Formula	Symmetry	System	Functional	Bulk resistivity at room temperature [micro-ohm cm]	measured
IrB (iridium boride)	P63/mmc	-	r²SCAN	7.6	-
Mg3AuN (magnesium gold nitride)	Pm-3m	-	GGA-PBEsol	12.0	-
intermetallic RuCu2	Cmcm	-	r²SCAN	24.5	-
Nb2Ti2CN3	Pm	-	GGA-PBEsol	60.5	-
intermetallic ScAu4In	Cmmm	same cell size and shape as YAu4In	r²SCAN	23.5	-
intermetallic Hf3ZrAl2	P-3m1	-	r²SCAN	46.7	-
Ti3C2Ge	P63/mmc	-0.8% biaxial strain in the (0001) plane	r²SCAN	16.7	unstrained Ti3C2Ge (MAX phase, P63/mmc): resistivity 28 μΩ cm (300 K, residual resistivity ratio 5.6)
Y2Pt3PdSi2 (yttrium platinum palladium silicide)	P3m1	same cell size and shape as Y2Pt3PdGa2	r²SCAN	22.4	-